Electrons in Si2Te3S (Cm) was studied in HSE06 with spin–orbit coupling, where its peak relaxation-time-normalized power factor at room temperature equals 3.2 ×10¹⁰ W/(m K² s), its peak relaxation-time-normalized power factor at 600 K equals 9.0 ×10¹⁰ W/(m K² s) and its peak relaxation-time-normalized power factor at 900 K equals 17 ×10¹⁰ W/(m K² s).

Cu₃La₃Sb₄ (I-43d) was studied in r²SCAN, where its wavenumber ν̃ of the most intense IR line equals 133 cm⁻¹, its integrated molar absorption coefficient of the strongest IR band equals 928 km/mol, its infrared intensity sum equals 1322 km/mol and its highest polar LO phonon frequency equals 170 cm⁻¹.

chalcopyrite zinc tin nitride (I-42d) (temperature: 300 K) was studied in r²SCAN, where its lattice thermal conductivity equals 48 W/(m·K), its phonon thermal conductivity of the isotopically pure crystal equals 56 W/(m·K), its lattice thermal conductivity of a polycrystal with 100 nm grains equals 19 W/(m·K), its lattice contribution to the thermal diffusivity equals 21 mm²/s, its constant-volume volumetric heat capacity ρc_v equals 2.34 MJ/(m³ K) and its heat-capacity-weighted phonon–phonon linewidth in per cent of frequency equals 0.41.

Within r2SCAN+rVV10, AgCaS₄Ta (Cmcm) is found to have a constant-volume specific heat capacity at 298 K of 0.347 J/(g K).